Compound & Case & Theory & Remark & Result \\
\hline
thermal ALD of RuAl on Al/Ru-terminated RuAl(110) from Ru(acac)3, then Al(CH3CH(CH2)CH3)3 & doses: 10 Pa for 2 s then 100 Pa for 10 s, with 5 s purges, acac: acetylacetonate & a mean-field microkinetic model on optB88-vdW//rev-vdW-DF2 (worse than guessing on published processes) & this model missed its lab check; the precursor already loosens a ligand as it lands; the model has no sink for the precursor's carbon, so any that stays limits growth; no growth of RuAl, with solid Al2O3 favoured; that may be false, as this functional puts deposition too far uphill; not yet steady & net Al growth per cycle (200 °C) 0.17 atoms/nm²; net Ru growth per cycle (200 °C) 0.00 atoms/nm² \\
thermal ALD of NiAl on Al-terminated NiAl(100) using Ni(allyl)Cp followed by Al(C2H5)3 & doses: 10 Pa for 2 s then 100 Pa for 10 s, with 5 s purges & a mean-field microkinetic model on optB88-vdW//rev-vdW-DF2 (worse than guessing on published processes) & this model missed its lab check; growth from the precursor alone may be false; the precursor already loosens a ligand as it lands; the model has no sink for the precursor's carbon, so any that stays limits growth; growth, off the film's composition, with solid C favoured; the amount may depend on the film's assumed reach; the co-reactant alone keeps depositing its own metal & net Al growth per cycle (400 °C) 5.0 atoms/nm²; net Ni growth per cycle (400 °C) 3.3 atoms/nm² \\
RhAl-on-RhAl(110) thermal ALD (Al/Rh-terminated starting surface, RhF6 pulse, then AlCl3 pulse, then H2 pulse) & doses: 10 Pa for 2 s then 100 Pa for 10 s then 100 Pa for 10 s, with 5 s purges & a mean-field microkinetic model on r2SCAN+rVV10//rev-vdW-DF2 (worse than guessing on published processes) & this model missed its lab check; saturation is unsure, as dense layers rebuild the surface; self-limited growth, off the film's composition & net Al growth per cycle (300 °C) 0.00 atoms/nm² \\
thermal ALD of CuAl on Al/Cu-terminated η2-CuAl(001) (axes b < c < a) from [Cu(iPr-amd)]2, then AlI3, then H2 & doses: 10 Pa for 2 s then 100 Pa for 10 s then 100 Pa for 10 s, with 5 s purges, iPr-amd: N,N'-diisopropylacetamidinate & a mean-field microkinetic model on rev-vdW-DF2 (worse than guessing on published processes) & this model missed its lab check; growth from the precursor alone may be false; the precursor already loosens a ligand as it lands; the model has no sink for the precursor's carbon, so any that stays limits growth; no growth of CuAl; that may be false, as this functional puts deposition too far uphill & net Al growth per cycle (100 °C) 0.00 atoms/nm²; net Cu growth per cycle (100 °C) 0.00 atoms/nm² \\